Calculated properties

1. rhombohedral Hf₂NbTi₂C₅ [R3̄m], substitutional Ag impurity at the Ti site, 1/8 substitution: HSEsol density of states within about 0.4 eV of the Fermi energy 0.234 states/eV per atom
2. hexagonal La₂PtPdP₂ [P6̄m2]: r²SCAN density of states within about 0.4 eV of the Fermi energy 0.332 states/eV per atom
3. hexagonal SrRh₆SiAs₃ [P6̄m2], neutral As monovacancy, 33 atoms per supercell: OFR2 density of states within about 0.4 eV of the Fermi energy 0.475 states/eV per atom
4. rhombohedral Ca₄Y₃ScTe₈ [R3̄m], substitutional La impurity at the Y site, 1/6 substitution: GGA-PBEsol density of states within about 0.4 eV of the Fermi energy 0.474 states/eV per atom
5. hexagonal ordered Ba₀.₅Sr₀.₅Mg₆Zn₄ [P6̄m2]: HSE (remark: doubtful) density of states within about 0.4 eV of the Fermi energy 0.325 states/eV per atom
6. monoclinic Y₂Pt₈P [Cm]: HSE density of states within about 0.4 eV of the Fermi energy 0.348 states/eV per atom
7. tetragonal Ta₄CuGa [P4/mcc]: EV93 density of states within about 0.4 eV of the Fermi energy 0.719 states/eV per atom
8. Mg6IrPd2 [P-3m1], neutral Pd vacancy, 36-atom cell: SCAN density of states within about 0.4 eV of the Fermi energy 0.341 states/eV per atom
9. tetragonal Pd₅Se₈ [I4̄m2], neutral Se monovacancy (3-fold site), 26 atoms per supercell: OFR2 density of states within about 0.4 eV of the Fermi energy 0.455 states/eV per atom
10. monoclinic LaY₃Si₄ [Cm]: r²SCAN density of states within about 0.4 eV of the Fermi energy 0.573 states/eV per atom, Voigt–Reuss–Hill shear modulus 58.33 GPa, isotropic Young's modulus in the Voigt–Reuss–Hill (VRH) scheme 141.5 GPa, VRH Poisson's ratio 0.213, polycrystalline longitudinal sound velocity 5.825 km s⁻¹, polycrystalline shear wave velocity 3.519 km s⁻¹
11. ZrNbGa [P4/nmm], neutral Ga-on-Zr antisite, 24-atom cell: vdW-DF3-opt2 density of states within about 0.4 eV of the Fermi energy 0.758 states/eV per atom
12. cubic RhPdCuAl [F4̄3m], neutral Rh on the Pd site, 32 atoms per supercell: optB86b-vdW density of states within about 0.4 eV of the Fermi energy 0.484 states/eV per atom